Calculated properties

| crystal | symmetry | case | theory | remark | result |
|---|---|---|---|---|---|
| C | - | Mg migration by the interstitial mechanism, diamond-cubic, charge +2 | CCSD(T) embedded in RPA+ | - | barrier to long-range migration in 3D 2.12 eV |
| Cd0.75Pb0.25S | P63mc | random alloy | r2SCAN+rVV10 | The cell didn't keep the structure that is given, since its atoms moved up to 1.5 Å from their sites, so its values are those of a distorted form | ΔE_f -0.68 eV atom⁻¹ |
| Y7ScO12 | C2/c | - | DFT-r2SCAN | - | calculated E_g^dir 4.53 eV |
| Zn3TeSe2 | Cc | Te vacancy | r2SCAN+rVV10 with HSE06 band edges | - | no-phonon line energy for hole trapping by the defect in charge state +1 1.49 eV; reorganization energy for hole capture by the q = +1 defect 1.17 eV; ⟨ħω⟩ (h⁺ capture, initial q = +1) 13 meV; HR factor S, lower limit (h⁺ capture, charge state +1) 90.0; classical hole capture barrier (q = +1) 0.02 eV |